Simulation summary

| Compound | Symmetry | System | Theory | Remark | Result |
|---|---|---|---|---|---|
| TiAu4 | I4/m, no. 87 | - | PBEsol+DMFT | - | computed band gap 0.00 eV |
| Hg3MgSTe3 | R3m | - | SG4 | - | shear modulus (Hill average) 11.77 GPa; Young's modulus (Hill average) 32.28 GPa; elastic constant C11 61.89 GPa; elastic constant C12 34.05 GPa; elastic constant C13 29.64 GPa; elastic constant C33 67.68 GPa |
| Ta7W | C2/m, no. 12 | - | PBEsol | - | volume 17.4 Å³/atom |
| Mn2SbN | P-6m2, no. 187 | - | BLYP | not the ground state | magnetic moment 1.50 μB/atom |
| Ir5Pd | P4/mmm | - | PET-OMat-S (machine-learned potential) | - | lowest optical phonon at the zone centre (negative if imaginary) 70.65 cm⁻¹ |
| Ba2MnTeO6 | P4/mmm, no. 123 | - | PBEsol | without LO-TO splitting | highest zone-center phonon 443 cm-1 |
| Hf4ZrS8Te2 | C2/m | at 0.5 GPa | r2SCAN+D3(BJ) | - | longest distance from Te to its first shell of neighbours 2.864 Å; change in volume -2.403 % |
| alpha-YPS | - | - | B3PW91 | - | computed band gap 6.85 eV |